Simulation summary

DFT-PBE predicts that monoclinic Sn<sub>4</sub>S<sub>5</sub>Te<sub>2</sub>Se (Cm) (remark: doubtful: it includes the strain energy of another functional's geometry) has an energy of mixing from Sn4S5Se3 and Sn4S5Te3 in the Cm structure of 4.299 meV/atom.